* Co$_5$Mn$_3$Ni$_2$ (space group P4/mmm), (110) surface plane, 6.9 Å slab: BEEF-vdW (remark: not the ground state) average DOS within approximately ±0.2 eV of the Fermi level 1.072 states/eV per atom, near-E$_F$ spin polarization -49.25 %, maximum local spin moment 3.868 μB